First-principles data

Compound; Symmetry; Case; Method; Remark; Result
a shorted capacitor of wurtzite Al0.67Sc0.33N (0001) between N-ended TaN(111) electrodes; -; 8 cation planes thick, ordered alloy with zigzag chains of the rarer cation, rock-salt TaN strained to fit the film, abrupt single-domain model, planes counted from the interface that the polarization points away from; r²SCAN+rVV10; "not checked against measurements; the electrode is strained by up to 5.4%; an electrode reconstructed"; "average atoms-in-molecules (AIM) charge per cation in cation layer 7 2.23 e; average atoms-in-molecules (AIM) charge per cation in cation layer 8 2.24 e"
reaction Ti(CH3)2Cp2(g) + Si2Cl6(g) + 7 H2(g) → TiSi2(s) + 6 C2H4(g) + 6 HCl(g); -; -; rev-vdW-DF2; this method missed its lab check, putting depositions too far uphill; "reaction energy without zero-point or thermal corrections 5.34 eV; ΔG_rxn (200 °C, each gas at 1 bar) 2.87 eV; ΔG_rxn (300 °C, each gas at 1 bar) 2.26 eV; ΔG_rxn (400 °C, each gas at 1 bar) 1.68 eV"
amorphous SiO2 film surface with an areal OH density of 4.1/nm²; -; "MoO2Cl2 adsorbed on a full inhibitor layer of (3-aminopropyl)triethoxysilane (bound by APTES + H* → SiC7H18NO2* + C2H6O; 1.4 per nm²), less one molecule per cell,, slab cell with a surface area of 1.45 nm²"; transition-state theory on ωB97M-V//r²SCAN+rVV10; "not checked against measurements; one patch of a glass that a learned potential made; the slab has a lower form; with estimated vibrations"; "k_B T² d ln k_des/dT for molecular desorption at 400 °C 1.23 eV; log10(k_des/s⁻¹) for molecular desorption at 250 °C 6.1; log10(k_des/s⁻¹) for molecular desorption at 400 °C 8.8; log10(k_des/s⁻¹) for molecular desorption at 550 °C 10.4"
h-BN-like Al0.67Sc0.33N with 8.33% Ga substitution on the cation sublattice, layers constrained to be planar; -; Al28Sc16Ga4N48 SQS supercell, one configuration, coherent with wurtzite (0001) at +2% biaxial strain; HSE06 on r²SCAN+rVV10 geometries; not checked against measurements; "valence-band edge referenced to that of the wurtzite film, with anion-site alignment 1.03 eV; E_CBM − E_CBM(wurtzite film), aligned at the anions -0.35 eV"
the gas-phase reaction MgCp2 + HF → MgCpF + CpH; -; -; ωB97M-V//PBE0-D3(BJ); "not checked against measurements; the reactants first form a complex; the barrier from the reactants' complex may be much higher"; "ΔH‡ (298 K), one step, relative to separated reactants -24.4 kJ mol⁻¹; Δ‡G (one step, 298 K, 1 bar, from separated reactants) 14 kJ mol⁻¹; Δ‡G (one step, 500 K, 1 bar, from separated reactants) 41 kJ mol⁻¹; Δ‡G (one step, 700 K, 1 bar, from separated reactants) 68 kJ mol⁻¹"
amorphous ternary oxide containing indium and gallium in a mole ratio of 1 to 5; -; O atom (bonded to 1 In and 2 Ga at 1.86 to 2.05 Å), melt-quench model no. 1, without defects; HSE06 on r²SCAN geometries; "such values missed their lab check; a learned potential made the glass"; ¹⁷O C_Q 5.76 MHz
a-Si3N4 surface at coverages of 4.3 nm⁻² for NH2 and 4.3 nm⁻² for NH; -; intact adsorbed HfI4, coverage 0.86 × 10¹⁴ cm⁻²; r²SCAN on r²SCAN+rVV10 geometries; "one small patch, and a learned potential made the glass; the surface is metastable, as it has a lower form; at best metastable, as a reacted form is lower"; ΔE_vac relative to the adsorbate-free surface 1.90 eV
amorphous ternary oxide containing indium and gallium in a mole ratio of 3 to 1; -; "O atom (bonded to 2 In and 1 Ga; 2.52 Å from the defect) at interstitial H (charge -1; as H on metal; nearest metals In at 1.9 Å, In at 2.0 Å, Ga at 2.8 Å, Ga at 3.2 Å and In at 3.4 Å)"; DFT-r2SCAN; "not checked against measurements; a learned potential made the glass; usually not the lowest form at this charge; without the cell's charged background, about 0.2 eV higher per unit of positive charge; with the core hole its sign may differ"; "O 1s binding energy shift in the initial-state approximation, relative to the O mean in the pristine film -0.04 eV; initial-state oxygen 1s core-electron binding energy minus that of the same atom without the defect -0.23 eV"
gas-phase reaction CoCp(vtms)(CO) → CoCp(CO) + SiMe3(vinyl); -; vtms: vinyltrimethylsilane; ωB97M(2)//PBE0-D3(BJ); "this method missed its lab check; far from the other functionals"; DH_298 (bond dissociation enthalpy) 265.3 kJ mol⁻¹
otherwise H-covered Si(001)-2×1 with unrebonded SB steps; -; "reaction SiH2Cl* + H* → SiH2* + HCl(g) (elimination from an adsorbed fragment; the group's Cl leaves with the other site's H) at two neighbouring atoms of a step's edge (Si-SiH2Cl and Si-H), 4.73 nm² cell"; transition-state theory on RPBE//r²SCAN+rVV10; "not checked against measurements; a lower path may exist; the products lie above the transition state"; "log10 k (k in s⁻¹) at 400 °C -6.4; log10 k (k in s⁻¹) at 600 °C -2.0; log10 k (k in s⁻¹) at 800 °C 0.8; log10 k (k in s⁻¹) at 1000 °C 2.7"
AlN(10-10) surface with every top-layer Al capped by one NH2 and every top-layer N capped by one H; -; "reaction N-AlCl2* + H → N-AlCl* + HCl (ligand's removal by a hydrogen atom; following N-H* + AlCl3 → N-AlCl2* + HCl; the grafted Al is bonded to one N and two NH2 of the surface), lateral cell area of 0.93 nm²"; r²SCAN+rVV10; -; "q_Bader of the reacting Al atom at the TS 2.11 e; q_Bader of the reacting Cl atom at the TS -0.49 e; q_Bader of the reacting H atom at the TS 0.13 e"
substitutional chlorine impurity (Cl_O) in low-density (5.24 g cm⁻³) amorphous InGaZnO4; -; O site originally coordinated by two Ga (1.84, 1.84 Å) and one Zn (2.04 Å), Fermi level at the CBM, referenced to ½Cl2 and ½O2; DFT-HSE06; "a learned potential made the glass; not checked against measurements; one site in one model"; "formation energy in charge state +1 1.92 eV; formation energy in charge state -1 3.39 eV"
bare ruthenium(0001); -; benzaldehyde adsorbed, slab cell with a surface area of 1.01 nm²; r²SCAN+rVV10; -; molecular adsorption energy (negative if bound) -3.85 eV
HfSiO4; No. 141; Si_Hf, charge -1, spin 1/2, about C1 symmetry, nucleus: O with 2 Si at 1.67 to 1.78 Å and 1 Hf at 2.22 Å, 1.78 Å from the atom with the most spin; DFT-HSE06; -; "oxygen-17 hyperfine interaction tensor eigenvalue closest to zero -13.8 MHz; principal component of A(¹⁷O) with the second-largest magnitude -13.9 MHz; principal component of A(¹⁷O) with the largest absolute value -31.9 MHz; A_iso^core(¹⁷O) 4.29 MHz"
HCl adsorbed on the clean m-HfO2(001) surface; -; coverage 0.95 per nm², reacted: split into Cl (on Hf) and H (on O), 1 Cl-H bond opened; r²SCAN+rVV10; the surface is metastable, as it has a lower form; non-local van der Waals contribution to the adsorption energy -0.19 eV
clean α-Al2O3(0001); -; "surface O atom (bonded to 3 Al, and to Al of the adsorbate; level with the adsorbate-free surface's top heavy atom; one of 3 alike) beside reacted AlHMe2 (split into CH3Al (on O), H (on Al) and CH3 (on Al)), coverage 0.73 × 10¹⁴ cm⁻²"; HSE06 ΔSCF on r²SCAN+rVV10 geometries; "its lab check passed, but had no case like this; other products may be lower"; "O 1s binding energy (referenced to the vacuum level of the adsorbate-free surface, calibrated to one measured line) 536.05 eV; E_B(O 1s) − E_B(substrate O 1s) 0.82 eV"